First-principles data

formula  case  functional  remark  initial-state oxygen 1s core-electron binding energy minus its mean value in the film without defects [eV]  ΔEB(O 1s, initial state) with respect to the same site in the defect-free cell [eV]
amorphous InGaZnO4  O atom (bonded to 2 Ga and 2 Zn; 3.11 Å from the defect) at an O vacancy holding two H (charge +2; as one H on metal and a hydroxyl; the missing O was bonded to 2 In, 1 Ga and 1 Zn; nearest metals Ga at 2.0 Å, In at 2.2 Å, Zn at 2.5 Å, In at 2.5 Å and Zn at 3.2 Å)  r2SCAN  not checked against measurements; a learned potential made the glass; without the cell's charged background, about 0.2 eV higher per unit of positive charge; with the core hole its sign may differ  0.50  0.06